DFT (PBEsol) predicts that Rh2CaC2 (Fddd) has an average DOS within approximately ±0.2 eV of the Fermi level of 0.448 states/eV per atom, a Hill shear modulus of 45.93 GPa, a modulus of elasticity (Hill average) of 127.4 GPa, a ν_H of 0.386, a longitudinal wave velocity of the polycrystalline aggregate of 6.081 km/s and a shear sound speed (polycrystalline) of 2.616 km/s.